First-principles data

With SOGGA11, we obtain for BaCaCuGa in R3m a ΔE$_f$ of -0.34 eV/atom.
Calculations on Pd9AlIn2 in Immm with DFT-PBEsol yield a ΔE$_f$ of -0.52 eV/atom.
With MACE-MPA-0 (machine-learned potential), we obtain for ordered Ga$_{0.25}$Al$_{0.75}$As$_{0.5}$P$_{0.25}$Sb$_{0.25}$ in Pm a ΔE$_f$ of -0.37 eV/atom.
Calculations on YCO$_3$F in P-62m with SevenNet-0 (machine-learned potential) yield a ΔE$_f$ of -2.68 eV/atom.
With DFT-PBEsol, we obtain for ordered Zn$_{0.25}$Cd$_{0.75}$Sb$_2$ in P1 a ΔE$_f$ of 0.04 eV/atom.
Calculations on CuAlSi2O6 in R32 with RPA@r²SCAN yield a ΔE$_f$ of -2.36 eV/atom.
With DFT (r2SCAN), we obtain for TaVSn$_2$ in Imm2 a ΔE$_f$ of 0.00 eV/atom.
Calculations on CdAlGaSe$_2$Te$_2$ in C2 with DFT (r2SCAN) yield a ΔE$_f$ of -0.68 eV/atom.
Calculations on ordered Mg$_{0.75}$Zn$_{0.25}$O in C2/m with RPA@r²SCAN yield a ΔE$_f$ of -2.71 eV/atom.
With DFT (r2SCAN), we obtain for Sr$_2$AgSn$_3$ in Cm a ΔE$_f$ of -0.53 eV/atom.
With DFT (LDA), we obtain for LiNiBr$_4$ in I-4 a ΔE$_f$ of -0.83 eV/atom.
Calculations on Na$_3$Ag$_2$AuC$_6$ in C2/m with DFT-PBEsol yield a ΔE$_f$ of 0.42 eV/atom.
Calculations on In$_3$NbO$_4$ in Imm2 with DFT (r2SCAN) yield a ΔE$_f$ of -1.69 eV/atom.
Calculations on GaAlNP in R3m with DFT-PBEsol yield a ΔE$_f$ of -0.41 eV/atom.
With hybrid DFT (HSE06), we obtain for MgCu$_3$In$_2$ in P-3m1 (remark: doubtful: it includes the strain energy of another functional's geometry) a ΔE$_f$ of -0.07 eV/atom.
Calculations on ZnWS$_4$ in P2/c with r²SCAN+rVV10+SOC yield a ΔE$_f$ of -0.54 eV/atom.
Calculations on HgGa$_2$Se$_2$Te$_2$ in C2 with DFT (LDA) (remark: doubtful: it includes the strain energy of another functional's geometry) yield a ΔE$_f$ of -0.36 eV/atom.
Calculations on ScIn2AlN4 in P2/m with RPA@r²SCAN (remark: doubtful: it includes the strain energy of another functional's geometry) yield a ΔE$_f$ of -0.71 eV/atom.
Calculations on BaCd2Pb3S6 in C2/m with DFT (LDA) (remark: doubtful: it includes the strain energy of another functional's geometry) yield a ΔE$_f$ of -0.82 eV/atom.
With MACE-MPA-0 (machine-learned potential), we obtain for ordered LiTlS$_{0.5}$Te$_{1.5}$ in C2 a ΔE$_f$ of -0.51 eV/atom.
Calculations on Ta$_3$W$_5$ in Im-3m with PET-OMat-S (machine-learned potential) yield a ΔE$_f$ of -0.09 eV/atom.
Calculations on AgZnGaS$_3$ in Cm with hybrid DFT (HSE06) yield a ΔE$_f$ of -0.73 eV/atom.
Calculations on La$_2$CoSn in R3m with r²SCAN+rVV10 yield a ΔE$_f$ of -0.28 eV/atom.
With DFT (LDA), we obtain for SrMgSe$_2$ in R3m a ΔE$_f$ of -1.69 eV/atom.